Compound & Symmetry & Theory & Result \\
\hline
Al2 Co1 Ta1 & No. 123 & DFT-r2SCAN & quadrupole coupling size (Co) 30.0 MHz; highest NQR line (Co) 6.42 MHz; field gradient Vzz (Al) -0.98 ×10²¹ V/m²; field gradient's asymmetry (Al) 0.00; quadrupole coupling size (Al) 3.47 MHz; highest NQR line (Al) 1.04 MHz \\
Y8CoIr2 & C2/m & DFT-r2SCAN & mean Bader charge (Y) 1.15 e; mean Bader charge (Co) -2.90 e; mean Bader charge (Ir) -3.13 e \\
Mg3 Pd2 Y1 & No. 71 & DFT-r2SCAN & electrons per atom (filled shells, Y 4d) 2.2; band centre from the Fermi level (filled shells, Y 4d) -2.26 eV; electrons per atom (filled shells, Pd 4d) 9.6; band centre from the Fermi level (filled shells, Pd 4d) -3.35 eV \\
C$_3$H$_6$N$_2$O$_4$ & No. 14 & r2SCAN+rVV10 & nearest neighbours (H–N) 1.03 Å; nearest neighbours (C–H) 1.09 Å; nearest neighbours (C–O) 1.21 Å; nearest neighbours (O–N) 1.22 Å \\
Cu2 O9 Sr3 Ta1 & No. 164 & DFT-r2SCAN & resistivity times mean free path along worst axis 36.1 ×10⁻¹⁶ Ω m² \\
PbCuPuS3 & P21/m & DFT-r2SCAN & volume 22.8 Å³/atom \\
CoNiRhPt & I-4m2 & DFT-r2SCAN & electrons per atom (filled shells, Co 3d) 7.5; band centre from the Fermi level (filled shells, Co 3d) -3.13 eV; electrons per atom (filled shells, Ni 3d) 8.7; band centre from the Fermi level (filled shells, Ni 3d) -2.09 eV; electrons per atom (filled shells, Rh 4d) 8.3; band centre from the Fermi level (filled shells, Rh 4d) -2.87 eV \\
Ba2 Ga7 Pd1 & No. 115 & DFT-r2SCAN & width of hyperbolic range 0.00 eV; mean interband ε2 from 800 to 2500 nm 34 \\
Sc3RuC4 & Immm & DFT-r2SCAN & plasma frequency 2.84 eV; rms Fermi velocity 3.38 ×10⁵ m/s; resistivity times mean free path 23.7 ×10⁻¹⁶ Ω m²; lowest plasma frequency 1.70 eV; highest plasma frequency 3.61 eV; resistivity times mean free path along best axis 15.5 ×10⁻¹⁶ Ω m² \\
Ga1 Hf1 Zn1 & No. 194 & DFT-r2SCAN & mean Bader basin volume (Hf) 15.4 Å³; mean Bader basin volume (Zn) 15.8 Å³; mean Bader basin volume (Ga) 18.5 Å³ \\
NiCoSe4 & P21/c & DFT-HSE06 & calculated gap of one spin 1.63 eV \\
Eu2 Pb1 Sn1 Te4 & No. 123 & r2SCAN+rVV10 & field gradient Vzz (Pb) 1.83 ×10²¹ V/m²; field gradient's asymmetry (Pb) 0.05; field gradient Vzz (Eu) 1.11 ×10²¹ V/m²; field gradient's asymmetry (Eu) 0.03; quadrupole coupling size (Eu) 24.1 MHz; highest NQR line (Eu) 7.24 MHz \\